DFT results

Calculations on an extra Ba atom in organosilicate low-k glass (SiCOH) with one methyl group bonded to each Si (in charge state +2, mean value across supercells) with DFT-r2SCAN (remark: the glass is a bond-switching model; a saddle is unconfirmed) yield an atoms-in-molecules charge of Ba at the migration TS of 1.72 e, a total spin moment at the transition state (TS) of the hop of 0 μ_B, a d_min(Ba–X), X = any atom, migration saddle point of 2.63 Å and a glass strain energy at the top of the migration barrier of 1.23 eV.
With DFT-r2SCAN, we obtain for Ba_i in amorphous Si3N4 (in the +2 charge state, mean over the most stable site of each cell) (remark: a learned potential made the glass; the guest binds to a flaw of the glass in some cells) a net Bader charge of Ba of 1.51 e and a total magnetisation of 0 μ_B.
Calculations on interstitial Ba in organosilicate glass (SiCOH) with a CH3/Si ratio of 2/3 (in charge state +2, mean value across supercells) with DFT-r2SCAN (remark: the glass is a bond-switching model) yield a q_Bader(Ba) at the starting point of migration of 1.73 e, a M_tot at the migration IS of 0 μ_B, a minimum Ba–neighbour separation at the beginning of the migration path of 2.73 Å and a lattice strain energy of the amorphous network before the migration jump of 1.12 eV.
With DFT-r2SCAN, we obtain for an excess Ba atom dissolved in fluorosilicate glass (SiOF) at 7% F (in the 0 charge state, mean over the most stable site of each cell) (remark: the glass is a bond-switching model) a net Bader charge of Ba of 1.67 e and a total magnetisation of 0 μ_B.
Calculations on an interstitial Ba atom in amorphous hydrogenated silicon carbonitride, a-SiCN:H, containing 39 at.% H (in charge state 0, mean value across supercells) with DFT-r2SCAN (remark: the glass is a bond-switching model) yield a q_Bader(Ba) at the starting point of migration of 1.53 e, a M_tot at the migration IS of 0 μ_B, a minimum Ba–neighbour separation at the beginning of the migration path of 2.53 Å and a lattice strain energy of the amorphous network before the migration jump of 4.49 eV.